First-principles data

* bare, unpassivated NiSi(010) (space group No. 62, Pnma setting, b shortest), surface Ni atom (bonded to 4 Si, and to C of the adsorbate; 0.3 Å above the adsorbate-free surface's top heavy atom) beside intact adsorbed CO, surface coverage 0.89 nm⁻²: RPBE ΔSCF on r²SCAN+rVV10 geometries (remark: its lab check passed, but had no case like this; the thin slab distorts; the surface is metastable, as it has a lower form) Ni 2p3/2 binding energy shift relative to the substrate peak -0.03 eV